| Crystal | Symmetry | System | Theory | Remark | Top optical phonon [cm-1] |
|---|---|---|---|---|---|
| ZrTiS6 | Pm | - | PET-OMat-S+D3(BJ) (machine-learned potential) | without LO-TO splitting | 550 |
| BaSnSSe | Pmm2 | - | GGA-PBEsol | without LO-TO splitting | 215 |
| disodium tellurite | P321 | - | r²SCAN | without LO-TO splitting | 770 |
| KSc2NbO6 | R3 | - | r²SCAN | without LO-TO splitting | 729 |
| Ti2CN4 | P-3m1 | - | GGA-PBEsol | without LO-TO splitting | 2097 |
| Pd3Ge | Pm-3m | - | PET-MAD-S 1.6 (machine-learned potential) | without LO-TO splitting | 224 |
| BaPtF6 | R-3m | - | SevenNet-l3i5 (machine-learned potential) | without LO-TO splitting | 564 |
| Hf2MoNi | P4/mmm | keeping the Hf2MoPd lattice | HSE | doubtful: differences from other cells or methods may come from unequal k-meshes, smearings or other settings; without LO-TO splitting | 195 |
| Be4ZrTi | Immm | (001)-plane biaxial strain: +0.5% | GGA-PBEsol | without LO-TO splitting | 637 |
| BeCN2 | I-4m2 | +2% uniaxial strain along [001], other dimensions held | r²SCAN | without LO-TO splitting | 2151 |
| MgCd2ZnSe4 | R3m | - | GGA-PBEsol | without LO-TO splitting | 299 |
| CaInGe | P6_3/mmc | - | r²SCAN | without LO-TO splitting | 230 |
| Rb2Ca2AsSb | P4mm | - | GGA-PBEsol | without LO-TO splitting | 208 |
| BaBePH | P3m1 | - | MACE-MPA-0 (machine-learned potential) | without LO-TO splitting | 1375 |
| ScCu2InO4 | P-3m1 | - | r²SCAN | without LO-TO splitting | 737 |
| TiZn2Si | P4/mmm | -2% biaxial strain in the (001) plane | HSE | without LO-TO splitting | 364 |